Calculations on a pair made of a Cd atom occupying a Ga lattice site and a Cd atom occupying a Ga lattice site in α-gallium mononitride (in its lowest form at each charge) with HSE06 hybrid DFT (remark: the spin is unsure; not checked against measurements) yield a lowest diagonal component of the elastic dipole tensor in its principal axes, for charge state +1 and a Fermi level at the valence band edge (positive if it swells the crystal) of 18.1 eV, an intermediate principal double-force moment of the defect (elastic dipole, positive = expansive), charge +1, Fermi level at the top of the valence band of 19.7 eV and a largest principal elastic dipole component, q = +1, Fermi level referenced to and set at the VBM (positive sign for lattice dilation) of 27.3 eV. Calculations on atomic silicon adsorbed on the (0001) surface of Ru (elemental ruthenium) [P6₃/mmc, No. 194] (unreconstructed, with the B step (close-packed, with a triangular microfacet), on the vicinal (01-19) surface with terraces 10.5 Å wide on average, between A and B steps in turn, one Si per 8.1 Å of step, with Si at the step, in an fcc hollow, bonded to 2 Ru of the step's edge and 1 Ru of the terrace) with DFT (PBEsol) (remark: not checked against measurements; on a coarse k-mesh; may be a saddle) yield a relative energy (lowest-energy step site set to zero) of 1.11 eV.